DFT results

Q: What does HSE06 ΔSCF on r²SCAN+rVV10 geometries give for a surface Hf atom (bonded to 4 O, 2 F and H, and to B of the adsorbate; 1.0 Å below the adsorbate-free surface's top heavy atom) beside reacted B2H6 (rearranged) on fluorinated monoclinic HfO2(001), with 7.6 bridging F per nm² (coverage 0.95 per nm²) (remark: its lab check passed, but had no case like this; one of several forms of this termination; the surface is metastable, as it has a lower form; its calibration, in a metal, may not carry over; other products may be lower; less sure for a transition metal in a compound)?
A: The Hf 4f7/2 core-level binding energy (CLBE, from the surface's pre-adsorption vacuum level, aligned to one measured peak) is 23.13 eV.